Task: estimate the DFT-PBE result for a (110)-oriented surface of Ge4TiV (F222) (6.5 Å film).
Answer: average nearest-neighbor distance ⟨d_NN⟩ 2.529 Å, slab thickness d between the centres of the outermost atoms 6.198 Å and minimum distance between any two atoms 2.498 Å

Task: estimate the DFT-PBEsol result for a (010)-oriented surface of pyrite-type PdSe2 (6.3 Å film).
Answer: average nearest-neighbor distance ⟨d_NN⟩ 2.464 Å, slab thickness d between the centres of the outermost atoms 4.632 Å and minimum distance between any two atoms 2.438 Å

Task: estimate the PBE+D3(BJ) result for a sheet of gamma-InSe (R3m) (1 layer).
Answer: average nearest-neighbor distance ⟨d_NN⟩ 2.660 Å, vertical height h between the lowest and highest atoms 5.389 Å and unit-cell parameter a 4.022 Å

Q: What does DFT-PBEsol give for a (001)-oriented surface of moganite (O2Si) (10.3 Å film)?
A: The average nearest-neighbor distance ⟨d_NN⟩ is 1.586 Å, the slab thickness d between the centres of the outermost atoms is 9.084 Å and the minimum distance between any two atoms is 1.538 Å.

Q: What does DFT-PBEsol give for the (110) surface of MnAl (P4/mmm) (3.9 Å film)?
A: The average nearest-neighbor distance ⟨d_NN⟩ is 2.570 Å, the slab thickness d between the centres of the outermost atoms is 2.142 Å and the minimum distance between any two atoms is 2.568 Å.

Task: estimate the DFT-PBE result for a (0001)-oriented surface of Ag3Au (P63/mmc) (7.2 Å film).
Answer: average nearest-neighbor distance ⟨d_NN⟩ 2.921 Å, slab thickness d between the centres of the outermost atoms 4.787 Å and minimum distance between any two atoms 2.911 Å

Q: What does DFT-PBEsol give for a (001)-oriented surface of rock-salt BaO (14.0 Å film)?
A: The average nearest-neighbor distance ⟨d_NN⟩ is 2.654 Å, the slab thickness d between the centres of the outermost atoms is 11.01 Å and the minimum distance between any two atoms is 2.596 Å.

Q: What does DFT-PBEsol give for the (110) surface of Mn2PdNi (P4/mmm) (6.1 Å film)?
A: The average nearest-neighbor distance ⟨d_NN⟩ is 2.491 Å, the slab thickness d between the centres of the outermost atoms is 4.135 Å and the minimum distance between any two atoms is 2.377 Å.

Task: estimate the DFT-PBEsol result for a (11-20)-oriented surface of RhTi (P-6m2) (10.0 Å film).
Answer: average nearest-neighbor distance ⟨d_NN⟩ 2.586 Å, slab thickness d between the centres of the outermost atoms 8.613 Å and minimum distance between any two atoms 2.537 Å

Task: estimate the DFT-PBEsol result for a (001)-oriented surface of GaLiO2 (P41212) (6.4 Å film).
Answer: average nearest-neighbor distance ⟨d_NN⟩ 1.821 Å, slab thickness d between the centres of the outermost atoms 5.025 Å and minimum distance between any two atoms 1.742 Å

Q: What does DFT-PBEsol give for the (110) surface of V5S4 (I4/m) (12.5 Å film)?
A: The average nearest-neighbor distance ⟨d_NN⟩ is 2.316 Å, the slab thickness d between the centres of the outermost atoms is 10.54 Å and the minimum distance between any two atoms is 2.287 Å.

Q: What does DFT-PBEsol give for the (10-10) surface of ScInGa2O6 (P-3m1) (8.6 Å film)?
A: The average nearest-neighbor distance ⟨d_NN⟩ is 1.949 Å, the slab thickness d between the centres of the outermost atoms is 7.983 Å and the minimum distance between any two atoms is 1.816 Å.

Q: What does DFT-PBE give for the (11-20) surface of LiBC (P63/mmc) (5.5 Å film)?
A: The average nearest-neighbor distance ⟨d_NN⟩ is 1.707 Å, the slab thickness d between the centres of the outermost atoms is 4.880 Å and the minimum distance between any two atoms is 1.405 Å.

Task: estimate the r²SCAN+rVV10 result for an isolated sheet of HfO3Sn (R-3) (2 layers).
Answer: average nearest-neighbor distance ⟨d_NN⟩ 2.087 Å, vertical height h between the lowest and highest atoms 11.25 Å and average spacing between adjacent layers 6.835 Å

Task: estimate the DFT-PBE result for a (11-20)-oriented surface of AlAsInP (R3m) (4.1 Å film).
Answer: average nearest-neighbor distance ⟨d_NN⟩ 2.410 Å, slab thickness d between the centres of the outermost atoms 2.898 Å and minimum distance between any two atoms 2.312 Å

Task: estimate the DFT-PBEsol result for a (110)-oriented surface of chalcopyrite CuGaSe2 (9.9 Å film).
Answer: average nearest-neighbor distance ⟨d_NN⟩ 2.370 Å, slab thickness d between the centres of the outermost atoms 8.694 Å and minimum distance between any two atoms 2.309 Å

Q: What does DFT-PBE give for a (001)-oriented surface of ordered PdTe0.5S1.5 (P21) (6.2 Å film) (remark: doubtful: the cells may differ in a second way, such as a distortion that only some of them made, so their differences needn't come from the stated change)?
A: The average nearest-neighbor distance ⟨d_NN⟩ is 2.339 Å, the slab thickness d between the centres of the outermost atoms is 5.239 Å and the minimum distance between any two atoms is 2.177 Å.

Task: estimate the DFT-PBEsol result for the (10-10) surface of TaMo3N4 (P-3m1) (4.9 Å film).
Answer: average nearest-neighbor distance ⟨d_NN⟩ 2.064 Å, slab thickness d between the centres of the outermost atoms 3.762 Å and minimum distance between any two atoms 2.014 Å

Q: What does DFT-PBEsol give for a (010)-oriented surface of Al2CuRh (C2/m) (7.1 Å film)?
A: The average nearest-neighbor distance ⟨d_NN⟩ is 2.506 Å, the slab thickness d between the centres of the outermost atoms is 5.664 Å and the minimum distance between any two atoms is 2.443 Å.

Task: estimate the DFT-PBEsol result for the (001) surface of FeSi-type OsSi (P213) (7.1 Å film).
Answer: average nearest-neighbor distance ⟨d_NN⟩ 2.388 Å, slab thickness d between the centres of the outermost atoms 5.514 Å and minimum distance between any two atoms 2.340 Å

Q: What does DFT-PBEsol give for a (11-20)-oriented surface of 2H-AlP (7.7 Å film)?
A: The average nearest-neighbor distance ⟨d_NN⟩ is 2.325 Å, the slab thickness d between the centres of the outermost atoms is 6.157 Å and the minimum distance between any two atoms is 2.303 Å.

Q: What does DFT-PBEsol give for a (0001)-oriented surface of N2Zr3 (R-3c) (7.8 Å film)?
A: The average nearest-neighbor distance ⟨d_NN⟩ is 2.137 Å, the slab thickness d between the centres of the outermost atoms is 6.843 Å and the minimum distance between any two atoms is 2.042 Å.

Q: What does DFT-PBE give for the (10-10) surface of LaY (R-3m) (7.4 Å film)?
A: The average nearest-neighbor distance ⟨d_NN⟩ is 3.465 Å, the slab thickness d between the centres of the outermost atoms is 5.869 Å and the minimum distance between any two atoms is 3.419 Å.

Q: What does DFT-PBEsol give for the (11-20) surface of NiAs-type SnCu (P63/mmc) (4.1 Å film)?
A: The average nearest-neighbor distance ⟨d_NN⟩ is 2.556 Å, the slab thickness d between the centres of the outermost atoms is 2.072 Å and the minimum distance between any two atoms is 2.494 Å.